Computed values

a single N adatom on Ru(0001)
functional: r²SCAN+rVV10
remark: the program warned about an electronic state
distance to the nearest Ru atom (at the easiest hop's saddle): 1.84 Å
height above the clean surface's outermost atom (at the easiest hop's saddle): 1.21 Å
Bader charge (at the easiest hop's saddle): -0.86 e
magnitude of its Hirshfeld spin moment (at the easiest hop's saddle): 0.00 μB